Simulation summary

r²SCAN gives tetragonal Ba$_{3}$Hf$_{2}$O$_{7}$ (#139) an elongation of the Wulff polyhedron of 1, a degree of flatness of the equilibrium particle shape of 1.787, a percentage area of the main crystallographic form in the equilibrium habit of 47 %, an average surface energy of the equilibrium crystal shape of 0.89 J m⁻², a formation energy at a particle size of 5 nm of -3.397 eV/atom and an equilibrium crystal shape (ECS) sphericity Ψ of 0.85.